Calculated properties

SrMgCo2Si2 (P-3m1) by HSE06 (remark: doubtful) → bulk modulus 63 GPa
tetragonal SrFe2PAs (I4mm) by r²SCAN → bulk modulus 92 GPa
Al2BiSe (R-3m) by PET-MAD-S 1.6 (machine-learned potential) → bulk modulus 65 GPa
CuSn4 (Ccce) by MACE-MPA-0 (machine-learned potential) → bulk modulus 49 GPa
hexagonal LaCuAs (P63/mmc) by PET-MAD-S 1.6 (machine-learned potential) → bulk modulus 80 GPa
ScZrRu2 (Fm-3m) by r²SCAN → bulk modulus 177 GPa
tetragonal RuMo5Al2 (P-4m2) by SevenNet-0 (machine-learned potential) → bulk modulus 241 GPa
rhombohedral MgVI4 (R-3m) by rVV10 → bulk modulus 22 GPa
monoclinic Ta2VN3 (Cm) by GGA-PBEsol → bulk modulus 355 GPa
cubic Zr3As (Pm-3n) by HSE06 → bulk modulus 109 GPa
InGa4SbP4 (Cm) by GGA-PBEsol → bulk modulus 72 GPa
rhombohedral CsCa2InCl6 (R3) by MACE-MPA-0 (machine-learned potential) → bulk modulus 22 GPa
hexagonal LaSH (P-6m2) by LDA → bulk modulus 92 GPa
MgZn3Se4 (Pm) by PET-OMat-S (machine-learned potential) → bulk modulus 53 GPa
monoclinic InGa2Al3As4Sb2 (Cm) by GGA-PBEsol → bulk modulus 61 GPa
orthorhombic HfRuNiZn (Pmmm) by GGA-PBEsol → bulk modulus 190 GPa
trigonal HfV3Ga2C2 (P3m1) by GGA-PBEsol → bulk modulus 176 GPa
Na7LiTe4 (P-43m) by GGA-PBEsol → bulk modulus 21 GPa
tetragonal MgZn4 (I4/m) by GGA-PBEsol → bulk modulus 69 GPa
tetragonal PbSi4C5 (I-4) by r²SCAN → bulk modulus 198 GPa
trigonal InAl2NAs2 (P3m1) by GGA-PBEsol → bulk modulus 82 GPa
orthorhombic Ag2ZnSiS2Se2 (Fmm2) by PET-OMat-S (machine-learned potential) → bulk modulus 56 GPa
monoclinic SbNTe (P21/c) by HSE06+D3(BJ) → bulk modulus 9 GPa
TaWNb (Amm2) by SevenNet-0 (machine-learned potential) → bulk modulus 238 GPa